DFT results

Q: What does r2SCAN give for AuIr5S8 (space group F-43m)?
A: The gold phonon band centre is 69 1/cm, the iridium phonon band centre is 131 1/cm and the sulfur phonon band centre is 312 1/cm.

Q: What does r2SCAN give for Rb3NpO4(OH)2·3H2O (space group C2/c)?
A: The rubidium phonon band centre is 75 1/cm, the neptunium phonon band centre is 157 1/cm, the oxygen phonon band centre is 359 1/cm and the hydrogen phonon band centre is 1669 1/cm.

Q: What does r2SCAN give for K3MnH5 (space group I4/mcm)?
A: The potassium phonon band centre is 101 1/cm, the manganese phonon band centre is 133 1/cm and the hydrogen phonon band centre is 724 1/cm.

Task: estimate the r2SCAN result for Ba2SnOF6 (space group Cc).
Answer: barium phonon band centre 99 1/cm, tin phonon band centre 223 1/cm, oxygen phonon band centre 463 1/cm and fluorine phonon band centre 252 1/cm

Q: What does r2SCAN give for Cs2CuF4 (space group Cmce)?
A: The cesium phonon band centre is 70 1/cm, the copper phonon band centre is 208 1/cm and the fluorine phonon band centre is 240 1/cm.

Q: What does r2SCAN+rVV10 give for Sr4TeS3 (space group R-3m)?
A: The strontium phonon band centre is 119 1/cm, the tellurium phonon band centre is 100 1/cm and the sulfur phonon band centre is 194 1/cm.

Q: What does r2SCAN give for Mg2CdZn2S5 (space group I-4m2)?
A: The magnesium phonon band centre is 266 1/cm, the cadmium phonon band centre is 100 1/cm, the zinc phonon band centre is 144 1/cm and the sulfur phonon band centre is 253 1/cm.

Task: estimate the r2SCAN+U result for Sr2CrO4Cl (space group Pbcm).
Answer: strontium phonon band centre 132 1/cm, chromium phonon band centre 397 1/cm, chlorine phonon band centre 138 1/cm and oxygen phonon band centre 420 1/cm

Task: estimate the r2SCAN+U result for cubic quadruple perovskite CdMn7O12.
Answer: mean phonon frequency 333 1/cm, Debye temperature θD from the average phonon frequency 638 K, largest phonon band gap 0 1/cm, phonon zero-point energy EZP 61.9 meV per atom and specific heat cv at 298 K 0.572 kJ/(kg K)

Q: What does r2SCAN+U+rVV10 give for Cs3Fe2Br9 (space group P63/mmc)?
A: The cesium phonon band centre is 53 1/cm, the iron phonon band centre is 176 1/cm and the bromine phonon band centre is 99 1/cm.

Q: What does r2SCAN+rVV10 give for TlSe-type TlInTe2?
A: The thallium phonon band centre is 36 1/cm, the indium phonon band centre is 113 1/cm and the tellurium phonon band centre is 92 1/cm.

Q: What does r2SCAN+U give for MnTi2O5 (space group Cmcm)?
A: The manganese phonon band centre is 203 1/cm, the titanium phonon band centre is 312 1/cm and the oxygen phonon band centre is 426 1/cm.

Q: What does r2SCAN give for LiRhF6 (space group R-3)?
A: The lithium phonon band centre is 298 1/cm, the rhodium phonon band centre is 289 1/cm and the fluorine phonon band centre is 310 1/cm.

Q: What does r2SCAN give for RbSeF5 (space group Pnma)?
A: The rubidium phonon band centre is 73 1/cm, the selenium phonon band centre is 258 1/cm and the fluorine phonon band centre is 282 1/cm.

Q: What does r2SCAN give for Sr2SnO4 (space group P42/ncm)?
A: The strontium phonon band centre is 137 1/cm, the tin phonon band centre is 226 1/cm and the oxygen phonon band centre is 375 1/cm.

Task: estimate the r2SCAN+rVV10 result for Tl2BeBr4 (space group P21/m).
Answer: thallium phonon band centre 39 1/cm, beryllium phonon band centre 456 1/cm and bromine phonon band centre 96 1/cm

Q: What does r2SCAN give for La2Zn6Ge3 (space group P-62m)?
A: The lanthanum phonon band centre is 113 1/cm, the zinc phonon band centre is 129 1/cm and the germanium phonon band centre is 164 1/cm.

Q: What does r2SCAN give for Ca2OsO6 (space group P42/mnm)?
A: The calcium phonon band centre is 218 1/cm, the osmium phonon band centre is 204 1/cm and the oxygen phonon band centre is 436 1/cm.

Task: estimate the r2SCAN+rVV10 result for YAuTe2 (space group R3m).
Answer: yttrium phonon band centre 136 1/cm, gold phonon band centre 68 1/cm and tellurium phonon band centre 101 1/cm

Task: estimate the r2SCAN result for Sr6Cr9O2S22 (space group R-3).
Answer: strontium phonon band centre 93 1/cm, chromium phonon band centre 224 1/cm, oxygen phonon band centre 368 1/cm and sulfur phonon band centre 233 1/cm

Task: estimate the r2SCAN result for beta-Be(OH)2.
Answer: beryllium phonon band centre 688 1/cm, oxygen phonon band centre 482 1/cm and hydrogen phonon band centre 1726 1/cm

Task: estimate the r2SCAN result for pyrochlore Sm2Tc2O7.
Answer: samarium phonon band centre 128 1/cm, technetium phonon band centre 244 1/cm and oxygen phonon band centre 428 1/cm

Q: What does r2SCAN+U give for BaCo3(P2O7)2 (space group P21/c)?
A: The barium phonon band centre is 99 1/cm, the cobalt phonon band centre is 192 1/cm, the phosphorus phonon band centre is 640 1/cm and the oxygen phonon band centre is 520 1/cm.

Task: estimate the r2SCAN result for Sr3TeO6 (space group P21/c).
Answer: strontium phonon band centre 142 1/cm, tellurium phonon band centre 260 1/cm and oxygen phonon band centre 407 1/cm

Q: What does r2SCAN give for ZrTi2Ga4 (space group I4/mmm)?
A: The zirconium phonon band centre is 142 1/cm, the titanium phonon band centre is 236 1/cm and the gallium phonon band centre is 162 1/cm.

Q: What does r2SCAN give for Ag3SbF12 (space group P-1)?
A: The silver phonon band centre is 162 1/cm, the antimony phonon band centre is 240 1/cm and the fluorine phonon band centre is 283 1/cm.

Task: estimate the r2SCAN+rVV10 result for GaCr3VTe8 (space group R3m).
Answer: mean phonon frequency 137 1/cm, Debye temperature θD from the average phonon frequency 262 K, largest phonon band gap 16 1/cm, phonon zero-point energy EZP 25.4 meV per atom and specific heat cv at 298 K 0.239 kJ/(kg K)

Task: estimate the r2SCAN result for PrCrGe3 (space group P63/mmc).
Answer: praseodymium phonon band centre 97 1/cm, chromium phonon band centre 194 1/cm and germanium phonon band centre 159 1/cm

Task: estimate the r2SCAN+rVV10 result for Ge3F8 (space group P21/c).
Answer: germanium phonon band centre 206 1/cm and fluorine phonon band centre 305 1/cm

Task: estimate the r2SCAN result for KSrBe2(BO3)2F (space group P63/m).
Answer: potassium phonon band centre 142 1/cm, strontium phonon band centre 132 1/cm, beryllium phonon band centre 671 1/cm, boron phonon band centre 916 1/cm, oxygen phonon band centre 509 1/cm and fluorine phonon band centre 288 1/cm

Task: estimate the r2SCAN result for RuAl6 (space group Cmcm).
Answer: ruthenium phonon band centre 186 1/cm and aluminum phonon band centre 251 1/cm

Task: estimate the r2SCAN result for GdTa7O19 (space group P-6c2).
Answer: gadolinium phonon band centre 113 1/cm, tantalum phonon band centre 181 1/cm and oxygen phonon band centre 462 1/cm